First-principles data

Calculations on Si on Se's site in free-standing monolayer 1T-PtSe2 with r2SCAN+rVV10 + SOC (remark: such values missed their lab check) yield a transition level above valence band (+1/0) of -0.20 eV, a transition level below conduction band (+1/0) of 1.60 eV, a transition level relative to the vacuum level (+1/0) of -5.95 eV, a transition level above valence band (0/-1) of 1.31 eV, a transition level below conduction band (0/-1) of 0.09 eV and a transition level relative to the vacuum level (0/-1) of -4.44 eV.